Computed values

the MnCl(CO)₂ + CO dissociation channel of the isolated MnCl(CO)₃ molecule was studied in CCSD(T)//ωB97X-D3(BJ) (remark: not checked against measurements; some of this molecule's thresholds have a large triples correction), where its bond cleavage energy at 0 K equals 1.26 eV.